DFT results

BaN₂Zr (space group No. 129), temperature: 300
functional: PET-OMAD, anharmonic (SCPH), on a structure that the potential relaxed and DFT didn't
lowest static mode wavenumber in the superlattice at room temperature from SCPH using a machine-learned force field: 43 cm⁻¹
static ω of the softest cell-doubling phonon (T = 300 K, SCPH, ML potential): 43 cm⁻¹
σ^A (300 K, SCPH, MLIP, incl. zero-point motion): 0.20
vibrational contribution to the free energy at room temperature by SCPH with a machine-learned force field (MLFF): 12.0 meV/atom
dynamical stabilization temperature (SCPH, machine-learned potential): 0.0 K
anharmonicity score at room temperature for classical nuclei from SCPH with an ML potential: 0.19